C in Fd-3m, Nb on C's site, charge -1, spin 1, about Td symmetry, nucleus: C with 4 C at 1.54 to 1.56 Å, 2.96 Å from the atom with the most spin, mean of 12 alike / PBEsol on HSE06 geometries / isotropic ¹³C hyperfine coupling constant: 2.06 MHz / axial component b of the carbon-13 hyperfine tensor (A∥ = a + 2b): 0.54 MHz / Voronoi spin population of the atom: 0.009 electrons